formula  symmetry  theory  result
Cd₂SiTe₄  I4̄2m  DD-r2SCANH  computed direct gap Eg,dir 2.530 eV
ZrNiSi₂  Pmn2₁  GGA-PBEsol  DOS within ~0.2 eV of EF 0.297 states/eV per atom